Computed values

Pt3 Si1 (space group P2₁/m) by DFT-r2SCAN → small-sphere absorption in water over the 400–700 nm range 17 μm²/μm³, small-sphere absorption in water over the 700–1350 nm range 5.0 μm²/μm³
Al8 La1 Sc3 (space group R3m) by DFT-r2SCAN → average volume per atom 19.2 A^3/atom
Fr2LiPd3F12 (space group R-3m) by DFT-r2SCAN → first-neighbor distance r(Pd–F) 1.92 Å, first-neighbor distance r(Li–F) 2.02 Å, first-neighbor distance r(Fr–F) 3.20 Å
C₁₆H₈Br₂O₄ (space group C2/c) by r2SCAN+rVV10 → C 2p PDOS per atom integrated over occupied states 2.7, mean energy of the filled carbon 2p states measured from the valence band edge -5.24 eV, H 1s PDOS per atom integrated over occupied states 0.7, mean energy of the filled hydrogen 1s states measured from the valence band edge -7.16 eV, O 2p PDOS per atom integrated over occupied states 4.1, mean energy of the filled oxygen 2p states measured from the valence band edge -5.83 eV
pyrochlore gadolinium ruthenate by r2SCAN shifted to the HSE06 gap → absorption coefficient at 589 nm from direct transitions 11 per μm, theoretical maximum power conversion efficiency of a 0.5 μm thick solar cell from direct absorption 21.4 %
Mn3 Mo1 Ti2 (space group P4/mmm) by DFT-r2SCAN → average volume per atom 13.1 A^3/atom
TaAl (space group P21/m) by DFT-r2SCAN → bulk resistivity times mean free path along the axis where the product is largest 21.0 ×10⁻¹⁶ Ω m²
bayerite alumina trihydrate (space group P2₁/c) by DFT-HSE06 → calculated VBM–CBM gap 7.59 eV
O8 Si2 Sr3 V1 (space group P-3m1) by r2SCAN+U → mean Bader charge on strontium atoms 1.64 e, mean Bader charge on vanadium atoms 1.56 e, mean Bader charge on silicon atoms 3.30 e, mean Bader charge on oxygen atoms -1.63 e
As2 Cs1 S7 Y1 (space group C2) by r2SCAN+rVV10 → Vzz(Cs) 4.54 ×10²¹ V/m², electric field gradient asymmetry η at the cesium nucleus 0.50, magnitude of the Cs quadrupole coupling constant 0.377 MHz, highest NQR transition frequency for Cs 0.079 MHz, Vzz(Y) 1.97 ×10²¹ V/m², electric field gradient asymmetry η at the yttrium nucleus 0.98
Bi3 Br7 O1 (space group P3m1) by r2SCAN+rVV10 → electron DOS effective mass 1.5 m₀, effective density of states in the conduction band at room temperature 4.8e+19 cm⁻³, energy separation to the next conduction band 0.92 eV, hole eff. mass 1.2 m₀, mdh* 2.0 m₀, Nv at room temperature 7e+19 cm⁻³
Bi1 Sc2 (space group P4/nmm) by DFT-r2SCAN → average QTAIM atomic volume of Sc 16.1 Å^3, average QTAIM atomic volume of Bi 41.5 Å^3
C₂H₁₆B₉N (space group P2₁) by r2SCAN+rVV10 → E above hull 172 meV per atom, crystal binding energy relative to isolated atoms 4.16 eV per atom, ρ 1.05 g/cc
Au2 Ni1 Pd5 (space group Pbam) by DFT-r2SCAN → DOS at the Fermi level 0.63 per eV per atom
Fe3Rh4Ir2 (space group C2/m) by DFT-r2SCAN → mean Bader charge on iron atoms 0.69 e, mean Bader charge on rhodium atoms -0.27 e, mean Bader charge on iridium atoms -0.50 e
Cu4 Ir1 Zn5 (space group P4/mmm) by DFT-r2SCAN → CIE L* 83, CIELAB a* 4, yellowness (b*) 9, colour coordinate C* (CIELAB) 10